First-principles data

Formula & Space group & Case & Functional & Remark & Result \\
\hline
BiSb3Te6 & P21/m & V_Te, 2e Wyckoff site, (x, y, z) = (0.57, 0.25, 0.89) & HSE06 & further charges may be stable & transition level (+2/0) above Ev 0.39 eV; transition level (+2/0) below Ec 0.22 eV \\
Ba5SrO6 & C2/m & interstitial H & r2SCAN with HSE06 band edges & - & transition level (+1/−1) above Ev 2.75 eV; transition level (+1/−1) below Ec 0.73 eV \\
CuScS2 & P3m1 & Cu_Sc & DD-RSH-CAM & further charges may be stable & double acceptor level (−1/−2) above Ev 1.12 eV; double acceptor level (−1/−2) below Ec 1.15 eV \\
TlRe3Se4Cl2 & P-1 & V_Se, lattice site 2i, frac. coords [0.46, 0.86, 0.9] & r2SCAN+rVV10 with HSE06 band edges & - & donor level (+1/0) above Ev 0.42 eV; donor level (+1/0) below Ec 1.77 eV \\
BeCdGe2P4 & I-4 & V_P & r2SCAN with HSE06 band edges & further charges may be stable & acceptor level (0/−1) above Ev 0.72 eV; acceptor level (0/−1) below Ec 0.99 eV \\
SiSeS & P21/c & H_i & HSE06 & - & transition level (+1/−1) above Ev 2.00 eV; transition level (+1/−1) below Ec 1.69 eV \\
m-HfO2 & - & Al_Hf & HSE06 & the host may rearrange around Al_Hf(+1) & donor level (+1/0) above Ev 0.48 eV; donor level (+1/0) below Ec 5.21 eV \\
cubic Y2O3 & - & Ca_Y–Hf_Y center & PBE0 & at or just beyond a band edge in HSE06 & double acceptor level (−1/−2) above Ev 6.16 eV; double acceptor level (−1/−2) below Ec 0.22 eV \\
MgCdZn2Se4 & I-42m & V_Se & r2SCAN+rVV10 with HSE06 band edges & - & transition level (+2/0) above Ev 1.15 eV; transition level (+2/0) below Ec 1.28 eV \\
Sr4CaO5 & I4/m & Cr on Ca's site & HSE06 & further charges may be stable & triple donor level (+3/+2) above Ev 0.67 eV; triple donor level (+3/+2) below Ec 4.21 eV; double donor level (+2/+1) above Ev 1.39 eV; double donor level (+2/+1) below Ec 3.49 eV; donor level (+1/0) above Ev 2.93 eV; donor level (+1/0) below Ec 1.95 eV \\
C12H10Dy2O16 & P-1 & V_O, lattice site 2i, frac. coords [0.02, 0.82, 0.51] & DD-RSH-CAM & 4f levels left out & transition level (+2/0) above Ev 3.38 eV; transition level (+2/0) below Ec 3.20 eV \\
CaC2 & I4/mmm & V_C & HSE06 & - & donor level (+1/0) above Ev 1.57 eV; donor level (+1/0) below Ec 1.04 eV \\